formula	case	functional	remark	result
Pca2_1 Hf₀.₅Zr₀.₅O₂ (111) slab in vacuum (10 cation layers)	polar c axis, layer-by-layer Hf/Zr ordering, coverage of 4 H₂O on each face with 1 H⁺ relocated from the positive to the negative face, both per 45 Å²	r²SCAN+rVV10	not checked against measurements	mean bond length in cation plane 1 from the P+ surface 2.163 angstrom; mean bond length in cation plane 2 from the P+ surface 2.142 angstrom; mean bond length in cation plane 3 from the P+ surface 2.140 angstrom; mean bond length in cation plane 4 from the P+ surface 2.140 angstrom; mean bond length in cation plane 5 from the P+ surface 2.140 angstrom; mean bond length in cation plane 6 from the P+ surface 2.140 angstrom
a free-standing (001) film of 4 cation layers cut from polar orthorhombic (Pca21) HfO2	polar axis c, 1×2 cell, with 1 × (O²⁻ added on the positive face and O²⁻ taken off on the negative face) per 52 Å² cell	r²SCAN+rVV10	not checked against measurements; it may have no barrier to the lower form; only metastable	mean bond length in cation plane 1 from the P+ surface 2.033 angstrom; mean bond length in cation plane 2 from the P+ surface 2.127 angstrom; mean bond length in cation plane 3 from the P+ surface 2.139 angstrom; mean bond length in cation plane 4 from the P+ surface 2.069 angstrom